Computed values

At the r²SCAN+rVV10 (on a learned potential's structures, which DFT didn't relax again where its forces were small, with any size correction from that potential's own relaxations) level, orthorhombic TlPbCl$_{3}$ [#62] (ion: Cl, by: vacancy, directions: 3) shows a 3D Cl vacancy migration barrier of 0.17 eV.

According to r²SCAN+rVV10 (on a learned potential's structures, which DFT didn't relax again where its forces were small, with any size correction from that potential's own relaxations), rhombohedral CaAgCl$_{3}$ [#161] has a 3D Cl vacancy migration barrier of 0.35 eV.